Simulation summary

- tetragonal AgCuAl (I4mm, #107): DFT-PBEsol softest optical mode frequency at q = 0 (negative if unstable) 147.8 cm⁻¹
- cubic TiMo3CN3 (Pm-3m, #221): hybrid DFT (HSE06) DOS within ~0.2 eV of EF 0.463 states/eV per atom, G_Hill 148.4 GPa, modulus of elasticity (Hill average) 391.5 GPa, elastic stiffness coefficient c11 748.8 GPa, elastic stiffness coefficient c12 165.4 GPa, elastic stiffness coefficient c44 91.04 GPa